Computed values

At the DFT-r2SCAN level, a neutral As vacancy defect (site 8 of 8) in ordered In0.875Al0.125As in #160 (48-atom cell) (remark: doubtful: the moment doesn't fit the electron count, so bands are partly filled on this k-mesh) shows a net spin moment of the cell of 0.875 μB and a largest spin moment on one atom of 0.123 μB.

At the DFT-r2SCAN level, the (010) face of Pt2FeZr5 in #55 (10.3 Å film) shows a work function of 3.5 eV.